Calculated properties

Formula; Symmetry; Method; Cell volume per atom [Å^3/atom]
B6Mg2V; No. 166; DFT (r2SCAN); 9.0
cubic Ba2BiO6Ta; -; r2SCAN+rVV10; 15.8
LiO4TlW; No. 216; DFT (r2SCAN); 20.9
SnZr5; No. 189; DFT (r2SCAN); 22.9